{"compound": "Cu(111) (clean surface)", "system": "Si atom (bonded to 2 H and 2 C, and to 2 Cu of the surface) of intact adsorbed SiH2Me2, adsorbed at a surface density of 1.14 × 10¹⁴ per cm²", "method": "r2SCAN ΔSCF on r2SCAN+rVV10 geometries", "remark": "not checked against measurements", "core-level Si 2p3/2 binding-energy shift (relative to Si bonded to 2 H and 2 C in gaseous SiH2Me2, after adding the adsorbate-free surface's work function) [eV]": -1.19, "initial-state part of the Si 2p3/2 shift (relative to Si bonded to 2 H and 2 C in gaseous SiH2Me2, after adding the adsorbate-free surface's work function) [eV]": 1.93, "final-state (screening) part of the Si 2p3/2 shift (relative to Si bonded to 2 H and 2 C in gaseous SiH2Me2, after adding the adsorbate-free surface's work function) [eV]": -3.12}
{"compound": "a-In-Ga-O (cation ratio In:Ga = 1:2)", "system": "O atom (bonded to 3 In and 1 Ga; 3.47 Å from the defect) at an O vacancy (charge 0; the missing O was bonded to 1 In and 2 Ga; nearest metals Ga at 1.2 Å, In at 2.2 Å, Ga at 2.6 Å, Ga at 2.8 Å and Ga at 3.5 Å)", "method": "HSE06 on r2SCAN geometries", "remark": "such values missed their lab check; a learned potential made the glass", "C_Q(¹⁷O) [MHz]": 2.33}
{"compound": "the reaction O2* → 2 O* on Si-terminated HfSi(210) (axes b < c < a)", "method": "harmonic transition-state theory on r2SCAN+rVV10//rev-vdW-DF2", "remark": "the same calculation in rev-vdW-DF2 missed its lab check on barriers; it probably has a faster way to split; the saddle is mainly another motion than the bond's breaking", "log10(kf/s⁻¹) at 200 °C": 11.7, "log10(kf/s⁻¹) at 300 °C": 11.9, "log10(kf/s⁻¹) at 400 °C": 12.0, "lg(k_rev/s⁻¹) at 300 °C, site-normalised, unit coverages": -38.6, "log10 of the reaction probability per gas-surface collision at 300 °C": 0.0}
{"compound": "[CH3][N]1[Si]2[N]([CH3])[C]12[CH3] adsorbed on Ni/Si-terminated NiSi(010) (axes b < a < c)", "method": "rev-vdW-DF2", "net QTAIM charge on the adsorbate [e]": 0.44, "ΔΦ upon adsorption (1 adsorbate per 1.16 nm²) [eV]": -1.70, "maximum harmonic vibrational wavenumber of the adsorbate [1/cm]": 3050}
{"compound": "rearranged form of amorphous HfO2 with F, then modified (added HF: 5.0 per nm²)", "system": "recoil ejection of HF from the surface, entire HF fragment knocked perpendicularly away from the surface, initially held by 1 F–Hf bond with its F atom 2.49 Å lower than the highest atom, lateral cell area 1.19 nm², 0 K", "method": "r2SCAN molecular dynamics", "remark": "not checked against measurements; may be off, as the trajectory didn't conserve energy well; a learned potential made the glass; the threshold for a recoil of one of its atoms alone could be quite different", "threshold recoil energy [eV]": 1.57, "recoil threshold energy normalised by the frozen-atom removal energy": 0.86}
{"compound": "HfZrO4", "space_group": "Pc", "system": "C on O's site next to interstitial H, on the O site with 1 Hf + 2 Zr neighbours at a mean 2.11 Å, net spin 0 μB at charge +1 and 1 μB at charge 0", "method": "DFT (r2SCAN)", "remark": "one charge is never the lowest (negative U)", "ΔQ in the one-dimensional configuration coordinate diagram (+1/0) [amu^½ Å]": 4.64, "max. atomic displacement, +1/0 [Å]": 0.66}
{"compound": "O-covered W(110) (14.2 O nm⁻², added to the bare surface)", "system": "one impact of a neutral 15 eV Ar atom, incident along the normal, on a line that passes 1.43 Å from O 1.2 Å above the top and 1.75 Å from O 1.2 Å above the top, slab at 0 K, at the moment of the greatest force on the projectile", "method": "r2SCAN+rVV10 on r2SCAN geometries", "remark": "not checked against measurements; one trajectory, not a mean", "potential energy V (zero for the slab at rest with the projectile far away) [eV]": 11.40}
{"compound": "Ru2Al3", "space_group": "I4/mmm", "system": "unsupported Ø 0.75 nm nanowire with [100] axial orientation, made, 10-atom Al6Ru4 repeat unit", "method": "DFT (r2SCAN)", "remark": "not checked against measurements; magnetic here, unlike the bulk, perhaps spuriously", "formation energy per atom relative to the parent bulk crystal at 0 K [eV atom⁻¹]": 1.055, "energy relative to bulk, normalised to the nominal surface area (T = 0 K) [J/m2]": 2.34}
{"compound": "a 5-atom Mg cluster on bare TaC(100)", "system": "lowest heaped or upright form", "method": "r2SCAN+rVV10", "minimum Mg-Mg interatomic distance in the cluster [Å]": 3.03, "min. distance to a surface carbon atom [Å]": 2.21, "total Hirshfeld spin moment of the cluster [μB]": 0.0, "adhesion energy of the cluster to the support, without cluster relaxation energy (positive = attractive) [eV]": 7.01}
{"compound": "zinc-blende GaP", "space_group": "F-43m", "system": "Au on Ga's site, with the pure elements as reservoirs", "method": "r2SCAN with HSE06 band edges", "remark": "not checked against measurements", "formation energy with the Fermi level at midgap [eV]": 2.10, "defect charge state q (EF at midgap) [e]": -1}
{"compound": "unsupported 6-cation-layer ZrO2 (010) slab cleaved from the antipolar Pbca phase", "system": "each surface loses 2 O per 51 Å² cell and gains 2 F per O lost, hkl referred to a 10.1 × 5.3 × 5.1 Å cell", "method": "PBEsol on r2SCAN+rVV10 geometries", "remark": "not checked against measurements; the bare film is only metastable", "total-energy change per oxygen atom of the bare film replaced by 2 F, with uptake of HF and release of H2O (exothermic if negative) [eV]": -2.599}
{"compound": "Si3H8* → SiH3SiH2SiH2* + H* on TaSi2(10-12), Si-terminated, 3.9 N(CH3)2 nm⁻² precoverage", "system": "lateral cell area: 1.53 nm²", "method": "r2SCAN+rVV10//rev-vdW-DF2", "remark": "not checked against measurements; an adsorbed state may be short-lived; it may split as it lands; the surface itself rearranges; the layer rearranges into a higher form than its reference, and a lower one may exist", "reaction energy with each species adsorbed separately [eV]": -0.59}
{"compound": "molybdenum (Mo)", "space_group": "Im-3m", "system": "B interstitial (B_i), periodic simulation cell of 108 sites", "method": "DFT (r2SCAN)", "remark": "not checked against measurements", "site preference energy over off-center B in a vacant Mo site (any replaced atom returned to the bulk) [eV]": 0.40}
{"compound": "wurtzite GaN", "space_group": "P63mc", "system": "As on N's site next to Ca on Ga's site, charge +2, spin 1/2, about C1 symmetry, nucleus: Ga with 3 N at 1.91 to 1.93 Å and 1 As at 2.36 Å, 2.36 Å from the atom with the most spin", "method": "DD-PBE0 on HSE06 geometries", "remark": "the isotropic part lacks core polarization", "Fermi contact term for ⁶⁹Ga [MHz]": -10.2, "axial hyperfine coupling constant b of ⁶⁹Ga (with A∥ = a + 2b) [MHz]": 11.7}
{"compound": "Ir(111) (clean)", "system": "band of the Ir-C stretch of CH2 bonded to C and Ir (one mode per cell) at the reacting site before the step Et* + H* → C2H6 (earlier: C2H6 dissociates at a bond to H), A_cell = 1.0 nm²", "method": "rev-vdW-DF2", "average interatomic distance in the bonds that stretch [Å]": 2.142}
{"compound": "bilayer of H-WSTe (S-W-Te from the bottom) on H-WSTe (Te-W-S from the bottom) sliding from AbA BaB to AbA CbC stacking", "system": "stacking order: bottom → top, anions: uppercase", "method": "r2SCAN+rVV10", "remark": "not checked against measurements", "maximum interlayer shear stress for sliding out of AbA BaB stacking [MPa]": 386}
{"compound": "aluminum nitride (AlN)", "system": "pair made of Al-site Si and a N vacancy (Si_Al–V_N), overall spin moment 1 μB when the defect charge is +3, 0 μB when it is +2, metastable arrangement when it is +3", "method": "DFT (r2SCAN)", "remark": "one charge is never the lowest (negative U); the pair isn't bound at some charges; one charge would lose its carrier to a band; from an extrapolated curve; such barriers missed their lab check, and real ones can be far lower", "activation barrier for capture of a hole at charge +2, Marcus model [eV]": 0.31}
{"compound": "elementary step AlCl3* → AlCl2* + Cl* on the Al-terminated (110) surface of Al3Ta at a preadsorbed Al coverage of 17.2 nm⁻²", "system": "lateral cell area: 1.4 nm²", "method": "rev-vdW-DF2", "remark": "this method missed its lab check on clean surfaces' barriers; the saddle has no imaginary mode on a rigid slab", "intrinsic activation energy of the surface step, from the adsorbed reactant [eV]": 0.22, "transition-state energy relative to the gas-phase reactant [eV]": -0.99, "ΔΔE_TS (covered − clean, each vs. gas phase) [eV]": 0.79}
{"compound": "Al8SbAs7", "space_group": "F-43m", "system": "W interstitial (W_i), alloy with an ordered atomic arrangement", "method": "G0W0@r2SCAN + r2SCAN relaxation energies", "remark": "a lower state may be missing; spin-orbit coupling matters here, and is left out; less sure for a partly filled d or f shell; not converged with the cell's size; not checked against measurements", "charge-state transition level (1+/0) referenced to the VBM [eV]": 1.15}
{"compound": "α-cristobalite SiO2(101) with 4.9 single silanols per nm²", "system": "band of the torsion of OH bonded to Si (one mode per cell) at the reacting site before the step O-HfCl3* + tBuOH → O-HfCl2(OtBu)* + HCl (earlier: HfCl4 binds at O-H and loses Cl as HCl), 1.6 nm² cell", "method": "rev-vdW-DF2", "remark": "not checked against measurements", "infrared band strength per cell for out-of-plane polarisation [km/mol]": 2.9}
{"compound": "As-substituted CdTe (F-43m, 1.56% As occupancy on the Te site, 2.3×10²⁰ cm⁻³)", "system": "without spin-orbit coupling, r2SCAN+rVV10 cell size and shape kept as before doping, periodically spaced neutral dopants", "method": "DFT (r2SCAN)", "remark": "the same calculation in HSE06 missed its lab check", "energy upshift ΔE of the fundamental absorption edge [eV]": 0.112, "m*_opt (holes) [m₀]": 0.641, "bare free-carrier plasmon energy [eV]": 0.697}
{"compound": "zinc-blende GeSi", "system": "Si-site Au (Au_Si), ordered model, q = +1, n_def = 1×10²⁰ cm⁻³, without phonon-carrier scattering", "method": "r2SCAN + T-matrix and Boltzmann transport", "remark": "this method missed its lab check on dopants that give free carriers; rough, as its electronic state depends on the k-points; the real, disordered material conducts heat much less well; sensitive to a small gap between the defect's levels", "κph at 300 K for a 20 nm phonon-boundary scattering length [W m⁻¹ K⁻¹]": 6.47, "κph at 300 K for a 100 nm phonon-boundary scattering length [W m⁻¹ K⁻¹]": 10.8, "κph at 300 K for a 1000 nm phonon-boundary scattering length [W m⁻¹ K⁻¹]": 13.9}
{"compound": "As substituting for Si at the coincidence interface of tetragonal WSi2(110) with Ta-terminated WC-type TaN(0001)", "system": "substituting on the most open Si site, one solute atom per 0.71 nm², matched at 4:9 surface cells, rotated by 0.2°, TaN strained by 3.1% and 2.3%", "method": "DFT (r2SCAN)", "remark": "not checked against measurements; an idealized interface, with no sites tried inside the TaN", "segregation energy relative to a substitutional site in bulk WSi2 (negative = favorable segregation) [eV]": -0.14}
{"compound": "a-Ga-Zn-O (cation ratio Ga:Zn = 5:1)", "system": "O atom (bonded to 2 Ga and 1 Zn; 3.08 Å from the defect) at interstitial H (charge -1; as a hydroxyl; nearest metals Ga at 2.3 Å, Ga at 2.4 Å, Ga at 2.6 Å, Ga at 2.7 Å and Zn at 3.1 Å)", "method": "LAK on r2SCAN geometries", "remark": "such values missed their lab check; a learned potential made the glass; metals trap two of the electrons", "C_Q(¹⁷O) [MHz]": 4.96}
{"compound": "clean (110) surface of GaAs", "system": "N atom (bonded to 2 C and Si) of intact adsorbed SiMe2(NMe2)2, adsorbed at a surface density of 0.74 × 10¹⁴ per cm²", "method": "PBEsol ΔSCF on r2SCAN+rVV10 geometries", "remark": "not checked against measurements", "nitrogen 1s core-level shift (CLS) vs. the N atom with 2 C and one Si as nearest neighbours in the free SiMe2(NMe2)2 molecule [eV]": 0.12}
{"compound": "4H-SiC(0001), with one OH on each top Si atom", "system": "ordered monolayer of the aminosilane C16H37NSi (O-H* + R-SiMe2(NMe2) → O-SiMe2R* + HNMe2, R = dodecyl), molecular coverage 3.05 nm⁻², 1 per periodic cell", "method": "BEEF-vdW on rev-vdW-DF2 geometries", "remark": "this kind of calculation missed its lab check; on the hexagonally stacked one of this polytype's two terraces; such changes were mostly too negative; the uncoated slab has two close forms, which differ in work function; the reference surface relaxed to a lower form", "work function change upon coating (vacuum level shift, no band bending) [eV]": -0.40}
{"compound": "gas-phase ligand exchange Mo((CH3)3CN)2Cl2 + SiH3N(CH3)2 → Mo((CH3)3CN)2(N(CH3)2)Cl + SiH3Cl", "method": "ωB97X-D3(BJ)", "entropy change from separated reactants to the transition state on the singlet potential energy surface at 298 K and 1 bar [J/(mol K)]": -197.6, "zero-point energy correction to the activation enthalpy from separated reactants (singlet pathway) [kJ/mol]": 3.3}
{"compound": "single Co adatom at a type-A step edge (square microfacet) of Zr(0001)", "method": "transition-state theory on r2SCAN+rVV10 with PBEsol's prefactor", "remark": "this method missed its lab check on barriers; functionals disagree on its spin; the slab's magnetism may be an artefact", "terrace diffusion hop rate per path at 25 °C [s⁻¹]": 4.6e+08, "terrace diffusion hop rate per path at 100 °C [s⁻¹]": 2.7e+09, "terrace diffusion hop rate per path at 250 °C [s⁻¹]": 2.1e+10, "terrace diffusion hop rate per path at 400 °C [s⁻¹]": 6.5e+10}
{"compound": "amorphous multicomponent oxide with In, Ga and Zn cations in a mole ratio of 1:3:6", "system": "15 O atoms (those within 4 Å of the defect) at an O vacancy holding one H (charge +1; as H on metal; the missing O was bonded to 1 Ga and 3 Zn; nearest metals Zn at 1.6 Å, Ga at 2.3 Å, Zn at 2.5 Å, Ga at 3.0 Å and Zn at 3.2 Å)", "method": "DFT (r2SCAN)", "remark": "not checked against measurements; a learned potential made the glass; without the cell's charged background, about 0.2 eV higher per unit of positive charge", "average initial-state O 1s BE shift vs. the same atoms in the defect-free cell [eV]": 0.03}
{"compound": "wurtzite ZnO(0001) with a bridging hydroxyl coverage of 5.6 OH/nm²", "system": "reaction O-In(acac)2* + H2O → O-In(OH)(acac)* + Hacac (co-reactant's ligand exchange; following O-H* + In(acac)3 → O-In(acac)2* + Hacac; the grafted In is bonded to one O and one OH of the surface), lateral cell area of 1.08 nm²", "method": "RPBE//r2SCAN+rVV10", "remark": "r2SCAN+rVV10 missed its lab check on barriers; a lower path may exist; the polar slab has an unscreened field", "highest minimum-to-saddle barrier [eV]": 0.83, "ETS relative to separated reactants [eV]": 0.35, "Eb,rev from an intermediate state [eV]": 0.81, "overall kinetic barrier for reaction and desorption (largest cumulative climb between any state and a later one) [eV]": 0.83}
{"compound": "bilayer of GaSe-type GaInSe2 (Se-In-Ga-Se from the bottom) on ZrSe2 with its upper layer shifted 1/6 of the cell's long diagonal from AbC CaaC stacking", "system": "bottom-to-top lettering, capital letters mark anions, one common strained lattice for all layers, AbC AbbA registry at 1/3", "method": "r2SCAN+rVV10", "remark": "not checked against measurements", "energy relative to AbC AbbA stacking [meV per unit cell]": 47.82, "interlayer gap Δz between the interfacial atomic planes [Å]": 3.489, "ΔV (top vacuum − bottom vacuum) [mV]": 357.7}
{"compound": "additional molybdenum atom in an a-C:H matrix with 36 atomic percent hydrogen", "system": "averaged over the lowest-energy site in each cell", "method": "DFT (r2SCAN)", "remark": "not checked against measurements; the glass is a bond-switching model; an electronic state is unsure; inside a band", "charge-state transition level (1+/0) referenced to the VBM [eV]": -0.22}